Calculated properties

Formula & Symmetry & Case & Method & VBM depth below vacuum [eV] \\
\hline
Mo2SiO8 & P2/c & (012) facet & DFT (r2SCAN) & 8.2 \\
LiNbO3-type magnesium metastannate & - & (11-20) facet & DFT (r2SCAN) & 7.0 \\
Bi4O5Cl2 & P21/c & (100) facet & r²SCAN+rVV10 & 7.1 \\
Ruddlesden–Popper Sr3Ti2O7 & I4/mmm & (001) surface & r²SCAN+U & 4.0 \\
Li2SrBr4 & Pnma & (001) surface & DFT (r2SCAN) & 7.1 \\
ilmenite-type MgMnO3 & - & (0001) facet & r²SCAN+U & 5.8 \\
double perovskite lanthanum magnesium titanate & - & (010) facet & DFT (r2SCAN) & 6.0 \\
NiTiTeO6 & P-31c & (0001) facet & r²SCAN+U & 7.3 \\